Simulation summary

optB88-vdW//rev-vdW-DF2 gives the reaction CH2C(CH)CH2* + O* → CH2C(C)CH2* + OH* on Mo(111) (remark: the same calculation in rev-vdW-DF2 missed its lab check) an Ea relative to separately adsorbed reactants of 0.94 eV. r2SCAN+rVV10//rev-vdW-DF2 gives the reaction Ir(MeCp)(cod)* + H* → Ir(cod)* + MeCpH* on Ir(211) (MeCpH: 1-methylcyclopentadiene, cod: 1,5-cyclooctadiene) (remark: the same calculation in rev-vdW-DF2 missed its lab check; a much lower path may exist) an Ea relative to separately adsorbed reactants of 1.59 eV. optB88-vdW//rev-vdW-DF2 gives the conversion of adsorbed CH2CHCH2O and adsorbed oxygen into adsorbed CH2CHCHO and adsorbed OH on Ru(0001) (remark: the same calculation in rev-vdW-DF2 missed its lab check) an Ea relative to separately adsorbed reactants of 1.67 eV. RPBE//rev-vdW-DF2 predicts that the reaction Al(C2H5)2* + ScCl3* → Al(C2H5)2Cl* + ScCl2* on Al/Sc-terminated Al3Sc(111) (remark: a lower path, on which other bonds change too, may exist; only an estimate, as no saddle converged) has an Ea relative to separately adsorbed reactants of 1.14 eV.